Calculated properties

compound; space group; functional; result
Ge1 Li2 Mg1 Te4; I-4; hybrid DFT (HSE06); "calculated least direct gap 2.14 eV; calculated band gap with spin-orbit coupling 1.68 eV"
SeO₃ (selenium trioxide); Ama2; diffusion Monte Carlo on cohesion (with LDA's fixed nodes); cohesive energy by diffusion Monte Carlo 2.99 eV per atom
Cd1 Pb3 Zr5; P6₃/mcm; DFT (r2SCAN); net magnetic moment 0.00 μB per atom
Ba2 Cu2 O10 Pt1 Sr1 Y2; C2/m; DFT (r2SCAN); formation energy -2.43 eV per atom